First-principles data

Pt7Cu5 in P4mm by DFT-HSE06 => average DOS within approximately ±0.4 eV of the Fermi level 0.588 states/eV per atom
HgSn3Pb2Te6 in P-1, V_Te^0 (next to 2 Hg, 1 Pb and 3 Sn), 36-atom supercell by MS-PBEl => average DOS within approximately ±0.4 eV of the Fermi level 0.309 states/eV per atom
WTi7C6N2 in Pm, Hf_Ti (site 1 of 7), 1 of 14 replaced by r2SCAN+rVV10 => average DOS within approximately ±0.4 eV of the Fermi level 0.295 states/eV per atom
BiHfMg in I4/mmm, Mo_Hf, 1 of 10 replaced by mBEEF => average DOS within approximately ±0.4 eV of the Fermi level 0.425 states/eV per atom
CuZr5Sb3 in P63/mcm, Li_Cu, 1 of 4 replaced by DFT-PBEsol => average DOS within approximately ±0.4 eV of the Fermi level 0.617 states/eV per atom
RhCoZnGa in F-43m, In substituting for Ga, 1 in 8 by DFT-r2SCAN => average DOS within approximately ±0.4 eV of the Fermi level 0.491 states/eV per atom
BiYLaTe in R3m by SCAN+rVV10 => average DOS within approximately ±0.4 eV of the Fermi level 0.432 states/eV per atom
MgHf4S8 in C2/m, neutral Mg-on-Hf antisite (site 1 of 2), 26-atom cell by HSEsol => average DOS within approximately ±0.4 eV of the Fermi level 0.252 states/eV per atom
Zn11Yb in I41/amd, In_Zn (site 1 of 3), 1 of 22 replaced by OFR2 => average DOS within approximately ±0.4 eV of the Fermi level 0.206 states/eV per atom
Sc2IrNi2Pt in C2/m by DFT-PBEsol => average DOS within approximately ±0.4 eV of the Fermi level 0.878 states/eV per atom, Hill shear modulus 79.36 GPa, aggregate Young's modulus Y (VRH) 209.1 GPa, highest Γ-point phonon frequency of the simulation cell 331.5 1/cm, Hill-averaged Poisson ratio 0.318, longitudinal sound speed in the polycrystalline material 5.181 km/s
Sn3Si8C3 in Cm by v2-sregTM => average DOS within approximately ±0.4 eV of the Fermi level 0.183 states/eV per atom
NbIr2Co in P4/mmm, Mn substituting for Co, 1 in 8 by DFT-PBEsol => average DOS within approximately ±0.4 eV of the Fermi level 0.648 states/eV per atom, spin polarization near the Fermi level -4.57 %, M_tot per cell 1.431 μB, max. atomic spin moment ms 1.636 μB
PtCoCa2N in P4/mmm by DFT-PBEsol => average DOS within approximately ±0.4 eV of the Fermi level 0.548 states/eV per atom
L21 AlCo2Mn, Sn_Mn, 1 of 8 replaced by DFT-PBEsol => average DOS within approximately ±0.4 eV of the Fermi level 0.618 states/eV per atom, spin polarization near the Fermi level 66.29 %, M_tot per cell 29.05 μB, max. atomic spin moment ms 2.733 μB
Zr2PdSb3 in P-4m2, Ti substituting for Zr, 12.5% Ti by DFT-PBEsol => average DOS within approximately ±0.4 eV of the Fermi level 0.566 states/eV per atom
CuCo3O in Pm-3m by LDA (VWN) => average DOS within approximately ±0.4 eV of the Fermi level 1.109 states/eV per atom, spin polarization near the Fermi level -72.08 %, max. atomic spin moment ms 1.228 μB
Rh12NbHf3 in Im-3m by DFT-PBEsol => average DOS within approximately ±0.4 eV of the Fermi level 0.829 states/eV per atom, excess enthalpy over a mechanical mixture of Pm-3m NbRh3 and Pm-3m HfRh3 -7.732 meV atom⁻¹
Hf2Ti3C2N3 in Imm2 by rev-vdW-DF2 => average DOS within approximately ±0.4 eV of the Fermi level 0.349 states/eV per atom
NbPbO3 in Pm-3m, In_Pb, 25% In substitution by rSCAN => average DOS within approximately ±0.4 eV of the Fermi level 0.280 states/eV per atom
IrV2WO8 in Imm2 by EV93 => average DOS within approximately ±0.4 eV of the Fermi level 0.308 states/eV per atom, spin polarization near the Fermi level 63.77 %, max. atomic spin moment ms 1.406 μB
V2W2S5Te3 in Pm by rev-vdW-DF2 => average DOS within approximately ±0.4 eV of the Fermi level 0.579 states/eV per atom
InAg3 in I4/mmm by DFT-r2SCAN (remark: doubtful: the k-mesh, or the interpolation on it, may be too coarse) => average DOS within approximately ±0.4 eV of the Fermi level 0.292 states/eV per atom
Sn3Nb2Zr3 in P63/mcm by DFT-r2SCAN => average DOS within approximately ±0.4 eV of the Fermi level 0.642 states/eV per atom
LaY3As4 in Cmmm, neutral La interstitial, 32-atom cell by DFT-PBEsol => average DOS within approximately ±0.4 eV of the Fermi level 0.236 states/eV per atom